| formula | space group | system | measured | method | remark | result |
|---|---|---|---|---|---|---|
| PdRhSe3 | R-3 | neutral He interstitial, 30-atom cell | - | PBEsol | - | density of states within about 0.4 eV of the Fermi energy 0.535 states/eV per atom |
| CsGaSe2 | C2/c | bismuth on the selenium site, 1/16 substitution | - | r2SCAN+rVV10 | doubtful: it includes the strain energy of another functional's geometry | substitutional energy 2.56 eV |
| Ga2Al3As3Sb2 | I-4m2 | - | - | GAM | - | calculated band gap 0.84 eV |
| α-NbPd3 | - | lead on the niobium site, 1/9 substitution | - | SevenNet-0 (machine-learned potential) | - | substitutional energy 0.77 eV |
| Hf5Te4 | I4/m | Sc substituting for Hf (13-fold site), 1 in 15 | - | r²SCAN | - | length of lattice vector a 10.74 angstrom; lattice constant c 3.805 angstrom; doped-site bond distance d_avg, averaged over the 13 nearest neighbours 3.277 angstrom; volumetric strain based on volume per atom 0.678 % |
| YSc4AlN6 | Pm | - | - | HSE06 | - | calculated largest gap near E_F 1.207 eV; calculated E_gap (HOMO-LUMO) 1.207 eV |
| Y3Sc2InN6 (100) surface | C2/m | film 5.0 angstroms in thickness | - | r²SCAN | - | surface energy σ 2.94 J/m² |
| CoAg3Ti4 | C222 | - | - | r²SCAN | - | reflectivity at 589 nm 57.65 %; n(589 nm) 3.038; k (589 nm) 3.520; n(193 nm) 1.447; k (193 nm) 2.033 |
| InGa6As6Sb | Cm | - | - | r²SCAN | - | calculated E_gap (HOMO-LUMO) 0.000 eV |
| LaCu2Zn4 | I4/mmm | (101) surface, 12.1 Å film | - | MS-B86bl | - | WF 4.33 eV |
| AuCuNi3Sn2 (010) surface | Cm | film 5.9 angstroms in thickness | - | r²SCAN | - | average nearest-neighbor distance 2.454 angstrom; height difference between the highest and lowest nuclei in the film 4.132 angstrom; shortest nearest-neighbor distance 2.362 angstrom |
| Ca4Zn3In (100) surface | I4/mmm | film 7.8 angstroms in thickness | - | LDA | - | calculated band gap 0.00 eV |
| BaSrTlInI6 | R3 | - | - | LDA | - | orientationally averaged effective hole mass (harmonic average) 0.843 m_0; mixing enthalpy with respect to R3 BaSrTl2I6 and R3 BaSrIn2I6 0.277 meV/atom |
| Zn2SeTe | I-42d | (110) surface, 18.6 Å film | bulk ZnSe0.5Te0.5 (alloy, F-43m): band gap 2.12 eV | HSE06 | - | calculated band gap 2.45 eV |
| barium titanate (010) surface | C2/c | film 10.8 angstroms in thickness | - | r²SCAN | - | surface energy σ 0.60 J/m² |
| Cr2Ta2C3 | P-1 | - | - | LDA | - | density of states within about 0.4 eV of the Fermi energy 0.513 states/eV per atom |
| Mo2Ir5Pt | Amm2 | tungsten on the molybdenum site (site 2 of 2), 1/8 substitution | - | r²SCAN | - | density of states within about 0.4 eV of the Fermi energy 0.699 states/eV per atom |
| Y2RhGa3 | P63/mmc | - | - | r2SCAN+rVV10 | - | mean atomic volume 18.5 Å³ per atom |
| FeGa2Al6 | P-62m | - | - | WC | - | total magnetic moment per atom 0.04 μB per atom |
| Pb7S5SeTe | Imm2 | neutral Te-on-Pb antisite (site 7 of 7), 28-atom cell | - | r²SCAN | - | average outward displacement of the defect's nearest neighbors 0.003 angstrom; maximum host-atom displacement 0.283 angstrom |
| GeSi3C3Sn | Amm2 | boron on the carbon site (4-fold site), 1/12 substitution | - | r2SCAN-L | - | density of states within about 0.4 eV of the Fermi energy 0.064 states/eV per atom |
| Mg3CdSn2O8 | Imm2 | Cl substituting for O (next to 1 Cd, 2 Mg and 1 Sn), 1 in 16 | - | rev-vdW-DF2 | - | calculated largest gap near E_F 1.601 eV; calculated E_gap (HOMO-LUMO) 0.000 eV |
| SrNiCuSi (11-20) surface | R3m | film 4.0 angstroms in thickness | - | optPBE-vdW | - | density of states within about 0.2 eV of the Fermi energy 0.959 states/eV per atom |
| Ti2Nb3Ta2C7 | Cm | neutral Ta-on-Ti antisite (site 2 of 2), 42-atom cell, from the pure elements | - | HSE06 | doubtful: it includes the strain energy of another functional's geometry | formation enthalpy 0.56 eV |
| WV3Se8 | Cm | two-dimensional (2D) nanosheet, 1 ML | - | PBEsol+DMFT | - | long-time d-shell moment in the paramagnet (maximum over sites) 0.665 μ_B; max. d-shell μ_inst 1.903 μ_B; ratio of the quasiparticle effective mass to the band mass 1.596 |
| vanadium diselenide | Cmce | two-dimensional (2D) nanosheet, 1 ML | - | HSE06+D3(BJ) | - | total magnetic moment per atom 0.33 μB per atom |
| GaAl5As2Sb4 | P3m1 | Zn substituting for Ga, 1 in 4 | - | HSE06 | doubtful: a missing or small moment may come from starting with too little spin, or none | total spin magnetic moment of the cell 0.000 μ_B; largest atomic spin magnetic moment 0.000 μ_B |
| beta-strontium cyanamide (10-10) surface | - | film 6.8 angstroms in thickness | - | HSE06 | - | calculated band gap 2.83 eV |
| PdZn7 | Fm-3m | neutral O interstitial, 32-atom cell, Pd-rich | - | r2SCAN+rVV10 | - | formation enthalpy -1.33 eV |
| TiPdZnAl | F-43m | neutral titanium antisite on the palladium site, 32-atom supercell, referenced to the pure elements | - | r²SCAN | - | formation enthalpy 1.12 eV |
| orthorhombic copper germanium selenide | Imm2 | - | - | OFR2 | - | density of states within about 0.4 eV of the Fermi energy 0.199 states/eV per atom |
| SnSi5Ge6 | P2 | antimony on the germanium site (next to 3 Si and 1 Sn), 1/12 substitution | - | SCAN | doubtful: it includes the strain energy of another functional's geometry | substitutional energy 1.09 eV |